First-principles data

| Crystal | Symmetry | Case | Theory | d_max from O to its first coordination shell [Å] | Mean lateral strain ε_lat [%] |
|---|---|---|---|---|---|
| ScAlO3 (scandium aluminate) | C2/m | -0.75% uniaxial strain along [100] | DFT (PBEsol) | 1.795 | 0.190 |